According to GGA-PBEsol, randomly placed interstitial N atoms in CoSi [P213] (12.0 per 100 lattice sites, begun with parallel moments) (remark: not fully relaxed) has a typical nearest-neighbour N–N separation of 2.89 angstrom, a typical distance d(N–Co) to the closest Co atom of 1.87 angstrom, a typical distance d(N–Si) to the closest Si atom of 1.74 angstrom, a typical nearest-neighbour Co–Co separation of 2.62 angstrom, a typical distance d(Co–Si) to the closest Si atom of 2.26 angstrom and a typical nearest-neighbour Si–Si separation of 2.63 angstrom.